Computed values

r2SCAN+rVV10 predicts that the reaction Mo(CO)6 → Mo(CO)5* + CO at a full inhibitor layer of acetic acid (bound by AcOH + OH* → C2H3O2* + H2O; 3.4 per nm²), less one molecule per cell, on non-crystalline SiO2 with 4.1 surface OH groups per square nanometer (simulation cell cross-section 1.45 nm²) (remark: one patch of a glass that a learned potential made; the slab has a lower form) has a Bader charge on the reacting O atom in the transition state of -1.67 e, a Bader charge on the reacting Mo atom in the transition state of 1.42 e and a Bader charge on the reacting C atom in the transition state of 1.19 e.